PET-OMat-S (machine-learned potential) predicts that B1 C1 Cu1 Fe1 [Amm2] (remark: not the ground state) has a frequency of the lowest Γ-point optical mode (negative values denote imaginary frequencies) of 172.2 1/cm.